Simulation summary

Crystal; Space group; Theory; Result
monoclinic LiNb13O33; C2/m; r²SCAN; "electron mass (along b) 0.46 m_e; electron mass (along c) 1.3 m_e; electron mass (normal to the bc plane) 47 m_e"
orthorhombic Lu2PuO6; Immm; r²SCAN; "electron mass (along c) 6.6 m_e; electron mass (along a) 12 m_e; electron mass (along b) 27 m_e"